Y3Sc2InN6 in Cm was studied in PBEsol, where its computed energy band gap equals 0.39 eV.